First-principles data

formula, symmetry, case, method, calculated VBM–CBM gap [eV]
ordered Mg0.5Zn0.5S0.75Se0.25, P3m1, "(11-20) surface, thickness t = 5.9 Å", PBE0@PBE, 4.5